Calculated properties

Mn2SCl2 [C2/m], neutral Cl antisite on the S site (ClS), cell size N_atoms = 30 by rVV10 (remark: doubtful) -> total magnetic moment per cell 0.000 μ_B, max. atomic spin moment m_s 4.279 μ_B
tetragonal double perovskite Ba2YTaO6, Ca-for-Y substitution (CaY), site fraction 1/4 by optB88-vdW (remark: doubtful: the moment doesn't fit the electron count, so bands are partly filled on this k-mesh) -> total magnetic moment per cell 0.556 μ_B, max. atomic spin moment m_s 0.035 μ_B
Ga3Al2N2P3 [Cm], neutral Ga monovacancy (VGa) (site 2 of 3), cell size N_atoms = 30 by DFT (PBEsol) (remark: doubtful) -> total magnetic moment per cell 0.324 μ_B, max. atomic spin moment m_s 0.038 μ_B
Cu2CdSnSe3Te [Cm], Ni-for-Cu substitution (NiCu), doped with 25% nickel by TASK -> total magnetic moment per cell 1.042 μ_B, max. atomic spin moment m_s 0.970 μ_B